DFT results

Crystal  Space group  Theory  Result
FePtSbO₆  P3̄1c, no. 163  r²SCAN+U and HSE06  optical permittivity ε_opt 5.74; phonon contribution to the static permittivity 10.3; refraction index 2.40; optical birefringence 0.215; sub-bandgap reflectance 0.169; α_e 14.5 Å³ per formula unit
CaSn₂Se₃  Immm, no. 71  HSE06  optical permittivity ε_opt 15.0; refraction index 3.87; optical birefringence 1.017; sub-bandgap reflectance 0.348; α_e 31.6 Å³ per formula unit